First-principles data

We ran SevenNet-0+D3(BJ) (machine-learned potential) on Te substituting for In in In2Si2O7 in C2/m (1 in 10) and found that its substitution energy is 2.76 eV.

When Ge-site In (InGe) in ordered Ge1.5Si1.5N4 in R3 (substituted fraction x = 1/6) is calculated with N12 (remark: doubtful: it includes the strain energy of another functional's geometry), the substitution energy is 3.01 eV.